When the (11-20) surface of rhombohedral LaOF (R-3m) (6.0 Å film) is calculated with WC, the electron affinity is 0.38 eV. When a nanosheet of GeSb2SeTe3 (R3m, #160) (1 monolayer) is calculated with DFT-HSE06 (remark: doubtful), the electron affinity is 4.23 eV. We ran DFT-PBEsol on the (010) facet of Ge2BiSbTe5 (Cm, #8) (12.1 Å thick film) and found that its electron affinity is 4.09 eV. Experiment gives HfO2 (phase not stated) an electron affinity of 2.5 eV. When the (100) facet of tetragonal hafnia (3.6 Å thick film) is calculated with DFT-r2SCAN, the electron affinity is 1.99 eV. When the (110) facet of zircon-type BNbO4 (8.9 Å thick film) is calculated with DFT-PBEsol, the electron affinity is 5.19 eV. When a nanosheet of Sb4S3Te3 is calculated with DFT-HSE06 (remark: doubtful), the electron affinity is 4.80 eV. We ran PBE0@PBE on the (100) facet of SiGeO4 (Cmmm, #65) (6.1 Å thick film) and found that its electron affinity is 4.45 eV. We ran HSEsol on the (010) facet of BaAg2SnS4 (I222, #23) (3.6 Å thick film) and found that its electron affinity is 3.51 eV. When the (110) surface of 3C-SiC (F-43m) (7.7 Å film, hydrogen-capped) is calculated with PBE+D3(BJ), the electron affinity is 2.86 eV. When a (100) film of BaHCl (about 9 Å thick) is calculated with PBE0@PBE, the electron affinity is 0.61 eV. When the (100) facet of InGaSTe (Pmn2_1, #31) (8.2 Å thick film) is calculated with rSCAN, the electron affinity is 5.00 eV. Experiment gives Cs2O (R-3m) an electron affinity of 0.6 eV. We ran SCAN on the (11-20) surface of anti-CdCl2-type Cs2O (R-3m) (6.2 Å film) and found that its electron affinity is 1.26 eV. Experimentally, NaCl (rock salt, Fm-3m) has an electron affinity of 0.5 eV (single crystal, from lowering of Na work function at Na colloids in NaCl, photoconductivity versus photoemission threshold). We ran HSE06@PBE on the (110) surface of rock-salt NaCl (Fm-3m) (16.1 Å film) and found that its electron affinity is 1.70 eV. Experiment gives CdSe (hexagonal, P63mc) an electron affinity of 4.95 eV. We ran DFT (LDA) on the (110) facet of cubic cadmium selenide (F-43m, #216) (4.4 Å thick film) and found that its electron affinity is 4.19 eV. We ran HSE06@PBE on a (010) film of ZrO2 (about 8 Å thick) and found that its electron affinity is 1.35 eV. As measured, SiO2 (amorphous) has an electron affinity of 0.9 eV (298 K). We ran DFT-PBE on the (110) facet of stishovite (silica) (P4_2/mnm, #136) (5.9 Å thick film) and found that its electron affinity is 4.01 eV. When the (11-20) facet of SrCaF4 (R-3m, #166) (5.9 Å thick film) is calculated with DFT-PBEsol, the electron affinity is 1.00 eV. We ran HSEsol on the (001) surface of rock-salt LiCl (Fm-3m) (12.7 Å film) and found that its electron affinity is 0.96 eV. We ran DFT-PBEsol on the (010) facet of Hg2ZnTe3 (Imm2, #44) (6.9 Å thick film) and found that its electron affinity is 4.18 eV. Measurements on Al2O3 (amorphous) find an electron affinity of 3 eV. When the (0001) facet of corundum (aluminum oxide) (8.8 Å thick film) is calculated with PW91, the electron affinity is 1.90 eV. We ran DFT-r2SCAN on the (11-20) facet of HgMg3S2Se2 (P3m1, #156) (4.1 Å thick film) and found that its electron affinity is 3.34 eV. We ran PBE+D3(BJ) on a nanosheet of InGa5Se6 (Cm, #8) (1 monolayer) and found that its electron affinity is 3.93 eV. When a nanosheet of CeZrO2S2 (R3m, #160) (1 monolayer) is calculated with PBE+D3(BJ) (remark: doubtful), the electron affinity is 5.88 eV. We ran DFT-r2SCAN on the (110) surface of antifluorite Li2S (Fm-3m) (10.1 Å film) and found that its electron affinity is 1.68 eV. We ran DFT (LDA) on a nanosheet of antimony triselenide and found that its electron affinity is 4.51 eV. When the (11-20) facet of Al2AsBi (R3m, #160) (8.5 Å thick film) is calculated with DFT-HSE06, the electron affinity is 3.81 eV. In experiments on AlN (P63mc), the electron affinity is 1.9 eV. We ran LAK on the (110) facet of rock-salt aluminum nitride (15.7 Å thick film) and found that its electron affinity is 2.98 eV. When the (010) facet of CdHg2Zn2Te5 (Imm2, #44) (8.9 Å thick film) is calculated with DFT-PBEsol, the electron affinity is 4.06 eV. We ran RPBE on the (11-20) facet of GaAlNP (P3m1, #156) (8.6 Å thick film) and found that its electron affinity is 3.68 eV. When the (010) surface of TaVO5 (P21/m) (3.7 Å film) is calculated with DFT-PBEsol, the electron affinity is 5.07 eV. When the (100) surface of BaS2 (Cmmm) (4.3 Å film) is calculated with DFT-PBE, the electron affinity is 2.25 eV. When the (11-20) facet of GaAlPSb (P3m1, #156) (4.1 Å thick film) is calculated with DFT-HSE06, the electron affinity is 3.59 eV.